DFT results

Task: estimate the DFT (r2SCAN) result for R3m InGaZnO4 with 25% of the Ga atoms replaced by Zr (3.1×10²¹ cm⁻³) (layered Ga/Zn ordering, periodically repeated neutral impurities, r2SCAN lattice of the pure host crystal, spin-orbit coupling not included) (remark: the same calculation in HSE06 missed its lab check).
Answer: electron optical effective mass 0.641 m0 and unscreened plasma energy ħω_p 2.57 eV